{"formula": "Co2PtNi4(100) slab", "sg": "Imm2, No. 44", "case": "thickness t = 6.3 Å", "xc": "BEEF-vdW", "total magnetic moment per atom [μB per atom]": 1.0}
{"formula": "CoRuPt2Ni3", "sg": "Imm2, No. 44", "xc": "r²SCAN", "total magnetic moment per atom [μB per atom]": 0.9}
{"formula": "La2ZnIrO6(010) slab", "sg": "P2_1/c, No. 14", "case": "thickness t = 8.6 Å", "xc": "HSE12s", "total magnetic moment per atom [μB per atom]": 0.1}
{"formula": "MnCo5Ga6", "sg": "Immm", "case": "(001) surface, 18.0 Å film", "xc": "r²SCAN", "total magnetic moment per atom [μB per atom]": 0.6}
{"formula": "CoNi5", "sg": "P2/m, No. 10", "xc": "PBEsol+SOC", "total magnetic moment per atom [μB per atom]": 0.8}
{"formula": "Fe7Co", "sg": "Fm-3m, No. 225", "xc": "PBEsol", "remark": "doubtful", "total magnetic moment per atom [μB per atom]": 0.4}
{"formula": "SrCuMnTe3(010) slab", "sg": "P2_1/m, No. 11", "case": "thickness t = 4.1 Å", "xc": "HSE06", "total magnetic moment per atom [μB per atom]": 0.7}
{"formula": "Fe4Pd4Ni(001) slab", "sg": "I4/mmm, No. 139", "case": "thickness t = 7.2 Å", "xc": "HSE06", "total magnetic moment per atom [μB per atom]": 1.7}
{"formula": "Mg4VO5(001) slab", "sg": "I4/m, No. 87", "case": "thickness t = 8.5 Å", "xc": "optB88-vdW", "remark": "not the ground state", "total magnetic moment per atom [μB per atom]": 0.3}
{"formula": "TiMnFePt(110) slab", "sg": "F-43m, No. 216", "case": "thickness t = 6.4 Å", "xc": "optPBE-vdW", "remark": "doubtful", "total magnetic moment per atom [μB per atom]": 1.1}
{"formula": "IrIn2O6(001) slab", "sg": "P4_2/mnm, No. 136", "case": "thickness t = 14.7 Å", "xc": "r²SCAN", "total magnetic moment per atom [μB per atom]": 0.3}
{"formula": "MnFe6Al5", "case": "slab cut parallel to the (010) plane, t_film ≈ 12 Å, surface ∥ parent {110}_cubic, outermost Al → Sn", "xc": "LDA", "total magnetic moment per atom [μB per atom]": 0.5}
{"formula": "VTlF2(11-20) slab", "sg": "R-3m, No. 166", "case": "thickness t = 8.2 Å", "xc": "r²SCAN", "total magnetic moment per atom [μB per atom]": 0.8}
{"formula": "Ca3CrN3", "sg": "Cmcm, No. 63", "xc": "r²SCAN", "total magnetic moment per atom [μB per atom]": 0.1}
{"formula": "CsUTiTe5", "sg": "Pmma", "xc": "PBEsol", "total magnetic moment per atom [μB per atom]": 0.2}
{"formula": "VNbO4(100) slab", "sg": "Cmm2, No. 35", "case": "thickness t = 9.9 Å", "xc": "BEEF-vdW", "total magnetic moment per atom [μB per atom]": 0.2}